Calculations on a 5-layer stack of WSe2 in AbA BcB CaC AcA CaC stacking (stacking written from the bottom layer up, anion sites capitalized) with rev-vdW-DF2 (remark: not checked against measurements; sensitive to the choice of valence shells) yield an interlayer binding energy (per interface) of 22.80 meV/Å².
With r²SCAN+rVV10, we obtain for a 6-layer stack of BN in Ab Ca Ab Bc Ca Ab stacking (stacking written from the bottom layer up, anion sites capitalized) (remark: not checked against measurements) an interlayer binding energy (per interface) of 21.70 meV/Å².